- α-cristobalite SiO2(101) with 4.9 single silanols per nm², band of the Si-O stretch of OH bonded to Hf and Si (one mode per cell) at the reacting site before the step O-HfCl3* + MeNH2 → O-HfCl2(NHMe)* + HCl (earlier: HfCl4 binds at O-H and loses Cl as HCl), 1.6 nm² cell: r2SCAN+rVV10 mean length of the stretching bonds 1.675 Å, Cartesian force constant between the bond's two atoms (along the bond) 18.7 eV/Å²